Within rev-vdW-DF2, gaseous W(C3H6N2)(CO)5 (C3H6N2 has SMILES [C-]1=[NH+]CCN1) (from the crystal with space group P-1, 2 formula units per primitive cell) is found to have a magnitude of the molecular dipole of 8.63 D and a mean r(W–C) of 2.068 angstrom.
Within PBEsol ΔSCF on r2SCAN+rVV10 geometries, an O atom (bonded to C and Ti; one of 2 alike) of intact adsorbed Ti(OMe)4 on bare Si(100) in the p(2×2) buckled-dimer reconstruction (at a coverage of 0.85/nm²) (remark: its lab check passed, but had no case like this; less sure, as electrons probably drifted into a level that the hole pulls down) is found to have an O 1s core-level binding energy (CLBE, from the surface's pre-adsorption vacuum level, aligned to one measured peak) of 536.83 eV.